First-principles data

## α-SnO, hydrogen–potassium defect pair (H_i–K_Sn), charge 0, atom: K with 4 O at 2.60 to 2.79 Å, part of the defect
r2SCAN ΔSCF results
remark: such values missed their lab check, which had only other elements
K 2p core-level binding energy shift relative to substitutional K on the Sn site in charge state -1: 0.48 eV
initial-state component of the K 2p XPS chemical shift, referenced to potassium substituting for tin in the -1 charge state: 0.42 eV
final-state relaxation contribution to the K 2p BE shift (reference: K on the Sn sublattice at charge -1): 0.06 eV